First-principles data

* Hf4SiC2As in #187: r2SCAN meta-GGA n(Hf 5d) per atom summed over filled states 3.0, n(Si 3p) per atom summed over filled states 2.8, centroid of the occupied Si 3p PDOS (EF = 0) -2.84 eV, n(C 2p) per atom summed over filled states 3.3, centroid of the occupied C 2p PDOS (EF = 0) -3.56 eV, n(As 4s) per atom summed over filled states 1.5